Simulation summary

HSE06+SOC gives holes in the valence band of alpha-cristobalite germania a S (600 K, doping 1e+18 cm⁻³) of 785 μV/K, a S (600 K, doping 1e+19 cm⁻³) of 587 μV/K, a S (600 K, doping 1e+20 cm⁻³) of 391 μV/K and a S (600 K, doping 1e+21 cm⁻³) of 215 μV/K.